GaTi₂V₂Se₈ (No. 44) / DFT (r2SCAN) / net spin moment 0.0 μ_B/atom